Calculated properties

compound & case & theory & remark & result \\
\hline
initially bare 4H-SiC(11-20), after adsorbing 0.9 HBr per nm² & 1.07 nm² cell & r2SCAN+rVV10 & - & average Bader charge on added H atoms coordinated to 1 C 0.05 e; mean length of the H-C bonds formed by added H with C coordination number 1 1.098 Å \\
originally adsorbate-free Ge(100) with buckled dimer rows in p(2×2) order, with 7.8 I nm⁻² added by adsorption & 1.28 nm² surface cell & r2SCAN+rVV10 & a rebuilt layer, which a real surface needn't reach & average Bader charge on added I atoms coordinated to 1 Ge -0.30 e; mean length of the I-Ge bonds formed by added I with Ge coordination number 1 2.551 Å \\
β-Si3N4(10-10) slab with 6.8 HBr adsorbed per nm² of its initially bare face & 1.32 nm² surface cell & r2SCAN+rVV10 & a rebuilt layer, which a real surface needn't reach & average Bader charge on added H atoms coordinated to 1 N 0.41 e; mean length of the H-N bonds formed by added H with N coordination number 1 1.014 Å \\
initially bare tetragonal SrTiO3(001), SrO-ended, after replacing 2.5 O per nm² by S & 1.21 nm² surface cell & r2SCAN+rVV10 & - & mean Bader charge of added S bonded to 4 Sr and 1 Ti -1.45 e; mean d(S–Ti) for added S coordinated to 4 Sr and 1 Ti 2.800 Å; mean length of the S–Sr bonds of added S bonded to 4 Sr and 1 Ti 2.902 Å \\
Rh(111) surface carrying 4.0 adsorbed sulfur atoms per nm², with no termination before adsorption & 0.75 nm² surface cell & r2SCAN+rVV10 & r2SCAN+rVV10's magnetism here may be an artefact & mean Bader charge (added S bonded to 3 Rh, in an hcp hollow) -0.28 e; mean S-Rh bond length (added S bonded to 3 Rh, in an hcp hollow) 2.243 Å \\
Au(100) surface carrying 17.8 adsorbed sulfur atoms per nm², with no termination before adsorption & 1.34 nm² surface cell & r2SCAN+rVV10 & a rebuilt layer, which a real surface needn't reach & average Bader charge on added S atoms coordinated to 3 Au -0.31 e; mean length of the S-Au bonds formed by added S with Au coordination number 3 2.323 Å \\